Task: estimate the HSE06 hybrid DFT result for interstitial O in a stack of orthorhombic Hf0.5Zr0.5O2 between W(001) electrodes with 6.0 more O per nm² (in the outermost atomic layer of the electrode at interface 2, areal density 7.5×10¹³ cm⁻²) (remark: one site in one model; includes a wider rearrangement of the stack; not checked against measurements).
Answer: formation energy with E_F at the electrode Fermi level, relative to O2 molecules -3.05 eV